AgCu3Al in R3m was studied in PET-OMat-S (machine-learned potential) (remark: without LO-TO splitting), where its highest zone-center phonon frequency equals 312 cm-1.
FeCoCu in P3m1 was studied in EAM (force field) (remark: without LO-TO splitting), where its highest zone-center phonon frequency equals 262 cm-1.
Within PET-OMat-S+D3(BJ) (machine-learned potential), YSc2N3 in P-3m1 (+2% uniaxial strain along [0001]) (remark: without LO-TO splitting) is found to have a highest zone-center phonon frequency of 616 cm-1.
CaMgCuO3 in Imm2 was studied in MACE-MPA-0 (machine-learned potential) (remark: without LO-TO splitting), where its highest zone-center phonon frequency equals 668 cm-1.
Within LDA, MgScS2I in I-4m2 (remark: without LO-TO splitting) is found to have a highest zone-center phonon frequency of 398 cm-1.
ordered W0.5Mo0.5N in P-3m1 was studied in optB88-vdW (remark: without LO-TO splitting), where its highest zone-center phonon frequency equals 594 cm-1.
Within Tersoff (force field), a two-dimensional crystal of boron nitride (BN) (uniaxial ε = +1.2% along the shortest lattice translation) (remark: without LO-TO splitting) is found to have a highest zone-center phonon frequency of 1656 cm-1.
Within PET-OMat-S (machine-learned potential), Nb2TiC in P63/mmc (remark: without LO-TO splitting) is found to have a highest zone-center phonon frequency of 591 cm-1.
Measurements on unstrained TiO2 (rutile, P42/mnm) find a highest zone-centre phonon of 826 cm⁻¹ (Raman-active B2g mode). Within PBEsol, titanium(IV) oxide (TiO2) in P42/nmc (in the HfO2 lattice) (remark: without LO-TO splitting) is found to have a highest zone-center phonon frequency of 577 cm-1.
indium(II) telluride (InTe) in I4/mcm was studied in PET-OMAD-S (machine-learned potential) (remark: without LO-TO splitting), where its highest zone-center phonon frequency equals 182 cm-1.
Hf2As2S in P-3m1 was studied in PET-OMAD-S+D3(BJ) (machine-learned potential) (remark: doubtful: it relaxed to a cell whose proportions differ from the given one's by over 8%; without LO-TO splitting), where its highest zone-center phonon frequency equals 327 cm-1.
Within MACE-MPA-0 (machine-learned potential), CoFeB in Ima2 (remark: without LO-TO splitting) is found to have a highest zone-center phonon frequency of 510 cm-1.
titanium monoaluminide (TiAl) in P-6m2 (biaxially strained by -1.6% in the (11-20) plane) was studied in PET-OMat-S (machine-learned potential) (remark: without LO-TO splitting), where its highest zone-center phonon frequency equals 356 cm-1.
Within PBE+D3(BJ), lead(II) metasilicate (PbSiO3) in Cmcm (remark: without LO-TO splitting) is found to have a highest zone-center phonon frequency of 709 cm-1.
Within PBE, rock-salt YAs in Fm-3m (remark: without LO-TO splitting) is found to have a highest zone-center phonon frequency of 177 cm-1.
Within optB88-vdW, AlB2-type hafnium diboride in P6/mmm (remark: without LO-TO splitting) is found to have a highest zone-center phonon frequency of 784 cm-1.